[HSE06-D3(BJ)//r2SCAN+rVV10] α-cristobalite SiO2(101) with 4.9 single Si-OH groups per nm², reaction O-WF5* + H2O + H2O → O-WF4(OH)* + HF + H2O (co-reactant's ligand exchange; following O-H* + WF6 → O-WF5* + HF; the grafted W is bonded to one O of the surface), A = 1.63 nm² per surface cell (remark: r2SCAN+rVV10 missed its lab check on barriers): activation energy with respect to the adsorbed reactant = 0.98 eV, transition-state energy relative to the separated reactants = -0.40 eV, reverse reaction barrier relative to the adsorbed product state = 0.95 eV, overall energy barrier including desorption (largest rise from any state to a later one) = 1.39 eV